Computed values

At the r²SCAN level, Tb6Pt4Sn3 (space group I4/mcm) (remark: 4f levels left out) shows a calculated bandgap energy of 0.00 eV.
At the r²SCAN level, GdPaO4 (space group I41/amd) shows a cell volume per atom of 13.2 Å^3/atom.
At the r2SCANh level, ReW₇Lu₁₆O₄₇N (space group P1, no. 1) shows a formation energy per atom of -3.18 eV/atom.
According to a fit to the RPA's screening (on r2SCAN's bands), Na2TiS3 (space group C2/m) has a reciprocal screening length of 1.22 Å⁻¹.
According to GGA-PBEsol, tantalum monoxide (TaO) (space group Pm3̄m, no. 221) has a formation energy per atom of -2.07 eV/atom.
At the r2SCAN+rVV10 level, α-quartz BeF2 (space group P3121) shows a shear modulus G of 26 GPa and a Young's modulus (Y) of 61 GPa.
According to PET-MAD, on structures that it relaxed and DFT didn't, the ZnRhSb(111) surface (space group F4̄3m, no. 216) (remark: on the Zn side of (111), next to Rh) has an E_ads(dissociated H₂, adjacent fragments, MLIP//MLIP) of -0.64 eV.
At the r²SCAN level, the HgSc₂B₃(0001) surface (space group P3̄m1, no. 164) shows an electron work function of 4.27 eV.